Calculated properties

formula & space group & method & result \\
\hline
W4Ga3CoY4O24 & P1, triclinic & r2SCAN+rVV10 & bulk modulus K 193 GPa \\
Mn3CuTe4 & P-43m, cubic & r2SCAN & formation energy from the elements -0.4 eV per atom \\